C substituting for O in a W(110)/monoclinic HfO2(010)/W(110) stack (1.4 Å from the electrode's outer plane at interface 1, at a site bonded to 1 Hf + 2 W, 9.4×10¹³ per cm²) was studied in LAK (remark: one site in one model; the defect moves or rebonds away from this site; includes a wider rearrangement of the stack; only its sign was checked against measurements), where its change in the barrier to electrons at the gate electrode (positive when the effective work function goes up) equals 0.06 eV.

interstitial hydrogen in amorphous indium gallium oxide (In:Ga = 1:2) (180-atom sample no. 5, Fermi level at the conduction band minimum, against ½H2) was studied in DFT-HSE06 (remark: a learned potential made the glass; the activation energy is too high, to judge by measurements), where its sum of the lowest formation energy and the long-range migration barrier, charge +1 equals 0.62 eV.

dissociation of adsorbed CH3C(CH2)N into CH3CCH2* and N* on Al-terminated θ-CuAl2(001) was studied in rev-vdW-DF2 (remark: not checked against measurements), where its ΔE_rxn (species adsorbed separately) equals -0.44 eV.

gaseous Rh(O)H2⁺ (triplet, rearranged, cation of: dihydridooxorhodium) was studied in ωB97X-D3(BJ), where its vibrational wavenumber in the harmonic approximation (mode 1 out of 6, lowest first) equals 372 cm-1, its vibrational wavenumber in the harmonic approximation (mode 2 out of 6, lowest first) equals 587 cm-1, its vibrational wavenumber in the harmonic approximation (mode 3 out of 6, lowest first) equals 826 cm-1, its vibrational wavenumber in the harmonic approximation (mode 4 out of 6, lowest first) equals 1019 cm-1, its vibrational wavenumber in the harmonic approximation (mode 5 out of 6, lowest first) equals 1284 cm-1 and its vibrational wavenumber in the harmonic approximation (mode 6 out of 6, lowest first) equals 3475 cm-1.

gaseous [LuF3]2 was studied in PBE0-D3(BJ), where its shortest Lu-F distance, centre to ligand equals 1.953 angstrom, its longest Lu–F coordination distance at the Lu center equals 2.148 angstrom, its IAO net atomic charge on the central lutetium atom equals 1.63 e, its Bader partial charge on the Lu centre equals 2.32 e and its intramolecular distance between the two central atoms equals 3.414 angstrom.

Si-O bond breaking by HF2⁻(aq) in a cluster model of hydrogen silsesquioxane (SiH2(OH)-OSiH3) (3 further explicit waters, etchant at 1 mol/L, associative path) was studied in r²SCAN-D4/SMD//B3LYP-D4 (remark: this method missed its lab check), where its free energy of activation ΔG_act (25 °C, max. rise from reactants or any prior minimum) equals 40.1 kJ mol⁻¹ and its common logarithm of the transition-state theory (TST) rate per bond per second in 1 molar etchant at 25 °C equals 5.8.

ethylenediamine-promoted aqueous Si-C bond breaking by H2O in the SiF3-CH3 cluster model of low-k carbon-doped oxide (3 further explicit waters, etchant at 1 mol/L, associative path) was studied in LC-ωPBE-D3(BJ)/SMD//B3LYP-D4 (remark: this method missed its lab check), where its free energy of activation ΔG_act (25 °C, max. rise from reactants or any prior minimum) equals 141.7 kJ mol⁻¹ and its common logarithm of the transition-state theory (TST) rate per bond per second in 1 molar etchant at 25 °C equals -12.0.

an isolated system of one neutral sulfur atom and one neutral titanium atom (lowest electronic state found, head-on collision, by centre-of-mass energy) was studied in scalar-relativistic ωB97M-V (remark: not checked against measurements), where its closest-approach distance at 1 eV equals 1.586 angstrom, its closest-approach distance at 3 eV equals 1.527 angstrom, its closest-approach distance at 10 eV equals 1.391 angstrom, its closest-approach distance at 30 eV equals 1.189 angstrom, its closest-approach distance at 100 eV equals 0.927 angstrom and its closest-approach distance at 300 eV equals 0.699 angstrom.

Within r²SCAN+rVV10, the reaction GeH4(g) + Cl* → H* + GeH3Cl(g) (exchange with a surface group; the two bonds swap partners) at a surface Si atom on Si(001)-(2×1)-Cl surface with the in-plane lattice strained +3.0% from its unstrained value (2.51 nm² cell) (remark: not checked against measurements) is found to have an E_ads before reaction (negative = bound) of -0.11 eV, an E(separated products) − E(separated reactants) of 0.27 eV, an energy of the adsorbed products relative to the separated reactants, before desorption of 0.10 eV and a desorption energy of the gaseous product of 0.17 eV.

Within r²SCAN-D4//ωB97X-D3(BJ), the gas-phase dissociative electron attachment e⁻ + InMe(NHMe) → In(NHMe) + CH3⁻ (remark: not checked against measurements) is found to have a thermochemical threshold E_th(0 K) of 0.91 eV.

One CO2 molecule in a-SiO2 (at one cell's bottleneck, in a ring of 9 Si and 9 O atoms, centred 2.2 Å from the nearest atom of the undisturbed glass, closest contact C to O 2.49 Å) was studied in PBE0-D3(BJ) on r²SCAN+rVV10 geometries (remark: not checked against measurements; a learned potential made the glass), where its activation energy for permeation, from the gas phase to the top of the easiest path through the glass equals 0.61 eV and its percolation barrier for diffusion through the glass, measured from the deepest site equals 1.03 eV.

the elementary step *CoH → *Co + *H on the Si-terminated (111) surface of CoSi2 was studied in optB88-vdW//rev-vdW-DF2 (remark: this method puts whole depositions too far uphill), where its ΔE_rxn (species adsorbed separately) equals -0.17 eV.

A magnesium interstitial defect (Mg(i)) in sapphire (alumina) (charge +2, no free-carrier scattering, 1e20 defects/cm³) was studied in r²SCAN + T-matrix and Boltzmann transport (remark: this method missed its lab check on dopants that give free carriers; the defect's scattering is probably a little low), where its defect contribution to the mean phonon scattering rate at 2 THz equals 0.69 ns⁻¹, its defect contribution to the mean phonon scattering rate at 3 THz equals 3.6 ns⁻¹, its defect contribution to the mean phonon scattering rate at 4 THz equals 12 ns⁻¹, its defect contribution to the mean phonon scattering rate at 6 THz equals 110 ns⁻¹, its defect contribution to the mean phonon scattering rate at 8 THz equals 180 ns⁻¹ and its defect contribution to the mean phonon scattering rate at 12 THz equals 190 ns⁻¹.

An N atom (in C9H17N2O3Zr; bonded to 2 C and Zr, and to Zr of the surface; one of 2 alike) of the adsorbed product of the step O-Zr(C5H5)(NMe2)2* + O3 → O-Zr(NMe2)2(C5H5O3)* (earlier: ZrCp(NMe2)3 binds at O-H and loses NMe2 as HNMe2) on hydroxylated monoclinic ZrO2(-111) surface (4.5 bridging OH/nm²) (coverage 0.75 per nm²) was studied in HSE06 ΔSCF on r²SCAN+rVV10 geometries (remark: not checked against measurements; the product may have lower forms), where its ΔE_B(N 1s) vs. gas-phase CpZr[N(CH3)2]3 (N bonded to 2 C and Zr) equals -0.26 eV.

The 24 O atoms (those within 4 Å of the defect) at an O vacancy holding two H (charge 0; as two H on metals; the missing O was bonded to 4 In; nearest metals In at 2.3 Å, In at 2.6 Å, In at 2.6 Å, In at 2.8 Å and Zn at 3.0 Å) in a-In-Zn-O (cation ratio In:Zn = 1:2) was studied in DFT-r2SCAN (remark: not checked against measurements; a learned potential made the glass), where its initial-state contribution to the mean oxygen 1s binding-energy shift from the same atoms in the absence of the defect equals -0.08 eV.

CCHCHCCHC* on Si-terminated TiSi2(021) (C49 phase, cell with a < c < b) was studied in rev-vdW-DF2 (remark: this method missed its lab check), where its formation energy relative to CH4(g) and H2(g) equals 6.98 eV.